Calculated properties

With HSE06 hybrid DFT, we obtain for a (100)-oriented Rb$_{2}$VCl$_{3}$F surface (Immm, orthorhombic) (8.4 Å thick film) (remark: not the ground state) a net magnetization of 0.43 Bohr magnetons per atom.

With DFT (PBEsol), we obtain for a (001)-oriented SrIr$_{4}$Ga$_{2}$Ge$_{4}$ surface (I$\bar{4}$2m, tetragonal) (4.5 Å thick film) an E$_{surf}$ of 1.73 J/m².